Calculated properties

Within rSCAN, the (100) face of InAl2PAs2 (No. 44) (4.1 Å thick) (remark: doubtful: it includes the strain energy of another functional's geometry) is found to have a specific surface energy of 0.63 J/m².
Within r2SCAN meta-GGA, Sc3GaB5Al3N12 (No. 157) is found to have a hole effective mass (harmonic mean over directions) of 0.987 m_0.